DFT results

According to r2SCAN, the gold interstitial (Au_i) in Al3GaP4 (P-43m, cubic) (chemically ordered alloy) has a dNN(Au–P) at q = 0 of 2.29 Å and a dNN(Au–P) at q = -1 of 2.29 Å.

At the HSE06 level, a gold-on-aluminum substitution (Au_Al) in AlGa3P4 (P-43m, cubic) (chemically ordered alloy) shows a dNN(Au–P) at q = +1 of 2.36 Å, an Au displacement from the ideal lattice site, charge state +1 of 0.19 Å, a dNN(Au–P) at q = -2 of 2.40 Å and an Au displacement from the ideal lattice site, charge state -2 of 0.01 Å.

According to HSE06, the gold interstitial (Au_i) in AlInP2 (P-4m2, tetragonal) has a dNN(Au–P) at q = +1 of 2.36 Å, a dNN(Au–P) at q = 0 of 2.29 Å and a dNN(Au–P) at q = -1 of 2.30 Å.